Calculated properties

[PBE+D3(BJ)] Sn2SiGe3 (P3m1), neutral Ge-on-Si antisite, 24-atom cell, from the pure elements (remark: doubtful: it includes the strain energy of another functional's geometry): formation energy E_f = -0.19 eV
[PBEsol] trigonal ordered Mg0.25Cd0.25Zn0.5S (P3m1), neutral F at an interstitial site, biaxially strained by +1.5% in the (0001) plane, supercell of 32 atoms, pure-element chemical potentials: formation energy E_f = -1.96 eV
[PET-OMat-S (machine-learned potential)] tetragonal Ti2Mo2CN (I-4m2), neutral missing Mo atom, 30-atom simulation cell, with respect to the elemental phases: formation energy E_f = 2.31 eV
[PBE] ZnSiN2 (P3m1), neutral Si interstitial, 36-atom cell, from the pure elements (remark: doubtful: it includes the strain energy of another functional's geometry): formation energy E_f = 4.51 eV
[PBEsol] Li2CuMoWO8 (P1), neutral Cu-on-Li antisite (site 2 of 2), 26-atom cell, from the pure elements (remark: doubtful: it includes the strain energy of another functional's geometry): formation energy E_f = 3.18 eV
[r2SCAN] In2Al2AsSb3 (Pm), neutral Sb vacancy (site 3 of 6), 32-atom cell, from the pure elements: formation energy E_f = 3.10 eV
[r2SCAN+SOC] Ta2AsP (P-6m2), neutral P vacancy, 36-atom cell, from the pure elements (remark: doubtful: it includes the strain energy of another functional's geometry): formation energy E_f = 4.79 eV
[PBEsol] rhombohedral MoIr (R-3m), neutral H at an interstitial site, supercell size: 32 atoms, chemical potential limit: Ir-rich: formation energy E_f = 0.24 eV
[PET-OMat-S (machine-learned potential)] trigonal HfZr2S6 (P-3m1), neutral missing S atom (next to 1 Hf, 3 S and 3 Zr), 36-atom simulation cell, with respect to the elemental phases: formation energy E_f = -0.19 eV
[PBEsol] trigonal HfZrCN (P3m1), neutral missing Hf atom, 36-atom simulation cell, with respect to the elemental phases: formation energy E_f = 6.77 eV
[SevenNet-0 (machine-learned potential)] SiCO4 (C2221), neutral O vacancy (site 2 of 2), 24-atom cell, from the pure elements: formation energy E_f = 4.30 eV
[PBE] tetragonal WSi2 (I4/mmm), neutral W vacancy, 27-atom cell, W-rich (remark: doubtful: it includes the strain energy of another functional's geometry): formation energy E_f = 3.14 eV
[PET-MAD-S 1.6 (machine-learned potential)] tetragonal Ti8N5 (P-4m2), neutral C at an interstitial site, supercell size: 26 atoms, chemical potential limit: Ti-rich: formation energy E_f = -2.47 eV
[r2SCAN] PbFCl-type ZrOS, neutral O self-interstitial, 24-atom simulation cell, with respect to the elemental phases: formation energy E_f = -0.22 eV
[RPBE] orthorhombic ordered Hf0.25Zr0.75O2 (Pmm2), neutral H at an interstitial site, 24-atom simulation cell, with respect to the elemental phases (remark: doubtful: it includes the strain energy of another functional's geometry): formation energy E_f = 2.96 eV
[PBEsol] hexagonal ordered W0.5Mo0.5N (P6_3/mmc), neutral missing N atom, 32-atom simulation cell, with respect to the elemental phases: formation energy E_f = 1.37 eV
[PBE+D3(BJ)] trigonal ordered In0.25Ga0.75Se (P3m1), neutral missing Ga atom (site 1 of 3), biaxially strained by -1% in the (0001) plane, supercell of 32 atoms, pure-element chemical potentials: formation energy E_f = 2.47 eV
[PBEsol] 4H-Ge, neutral Li at an interstitial site, 32-atom simulation cell, with respect to the elemental phases (remark: doubtful): formation energy E_f = -0.17 eV
[LAK] ZrTiO4 (Pnc2), neutral Ti-on-Zr antisite, 24-atom cell, from the pure elements (remark: doubtful: it includes the strain energy of another functional's geometry): formation energy E_f = 1.40 eV
[PBEsol] MgZnO2 (P3m1), neutral Mg-on-Zn antisite (site 1 of 2), 32-atom cell, from the pure elements: formation energy E_f = -2.46 eV
[PBE] tetragonal ordered ZnS0.5Se0.5 (P-4m2), neutral Zn self-interstitial, 32-atom simulation cell, with respect to the elemental phases: formation energy E_f = 3.06 eV
[PET-OMat-S (machine-learned potential)] rhombohedral ordered Na0.5Li0.5NbO3 (R3), neutral Li-on-Na antisite, 40-atom simulation cell, with respect to the elemental phases: formation energy E_f = -0.25 eV
[MACE-MPA-0 (machine-learned potential)] orthorhombic TaWN2 (Pmm2), neutral H at an interstitial site, 24-atom simulation cell, with respect to the elemental phases: formation energy E_f = 0.73 eV
[r2SCAN] trigonal MoVS2Se2 (P3m1), neutral S-on-Se antisite (next to 3 Mo), 24-atom simulation cell, with respect to the elemental phases (remark: doubtful: it includes the strain energy of another functional's geometry): formation energy E_f = -0.49 eV